Within rev-vdW-DF2//r2SCAN+rVV10, the etch step (*N)2(*NH)Ti(NH2) + HCl(g) → (*N)2(*NH)TiCl + NH3(g) (HCl replacing NH2; Ti in place of the reacting Si atom) on β-Si3N4(0001) with NH2 and NH coverages of 6.0 and 6.0 nm⁻² (simulation box with 1.50 nm² in-plane area) (remark: r2SCAN+rVV10 missed its lab check on barriers; a higher saddle may lie on the way; the saddle covers only a later part of the step; the saddle covers only part of the step) is found to have a backward barrier from the surface-bound products of 0.13 eV.
Within DFT-HSE06, an unsaturated bond on three-coordinate Si (nearest neighbors Ge, O and Si) near the boundary between SiO2 and the (001) face of Si0.5Ge0.5 strained to the lattice parameter of Si (0.7 Å into the Si0.5Ge0.5 from interface 2, total charge 0, reaction: Si-H + H′2 → Si-H′ + HH′) (remark: one path at one site in one model; the products have a lower arrangement; this method missed its lab check) is found to have a barrier height for the reverse reaction of 1.47 eV.
Within ωB97M-V//r2SCAN+rVV10, the etch step (*NH)3SiF + HF(g) + HF(g) → (*NH)2SiF2 + *NH2 + HF(g) (HF breaking the Si-N back bond, with a second HF as the proton's relay; NH in place of three of the site's O neighbours) on α-cristobalite SiO2(101) with 4.9 single silanols per nm² (1.63 nm² cell) (remark: r2SCAN+rVV10 missed its lab check on barriers; a higher saddle may lie on the way; the saddle covers only a later part of the step; the saddle covers only part of the step) is found to have a backward barrier from the adsorbed product state of 0.38 eV.
Within DFT-r2SCAN, an O vacancy near the SiO2/Si0.75Ge0.25(001) interface, with Si0.75Ge0.25 strained to Si (2.0 Å into the amorphous SiO2 from interface 1, total charge +1, reaction: among the atoms of Si-H-Si, a step that breaks Si-H and forms Si-Si and O-H) (remark: one path at one site in one model; a more direct path may be much lower; the products have a lower arrangement; not checked against measurements) is found to have a barrier height for the reverse reaction of 1.63 eV.
Within rev-vdW-DF2//r2SCAN+rVV10, the reaction GeCl3* + H* → GeCl2* + HCl(g) (elimination from an adsorbed fragment; the group's Cl leaves with the other site's H) at the two atoms of one dimer (Si-GeCl3 and Si-H) on silicon (001)-2x1 passivated with hydrogen except at the sites involved (simulation box cross-sectional area: 2.36 nm2) (remark: not checked against measurements; the path's product lies well above the lowest; the saddle may be that of another motion) is found to have a backward activation energy from the adsorbed product complex of 0.02 eV.
Within HSE06-D3(BJ)//r2SCAN+rVV10, the etch step (*Ge)GeI3 → *GeI + GeI2(g) (GeI2 leaving; once the site has reacted with 2 HI) on hydrogen-passivated Ge(100)-2×1 surface with one hydrogen atom on each dimer atom (simulation box with 1.28 nm² in-plane area) (remark: r2SCAN+rVV10 missed its lab check on barriers; may include the relief of strain in an etched pit) is found to have a backward barrier from the surface-bound products of 0.25 eV.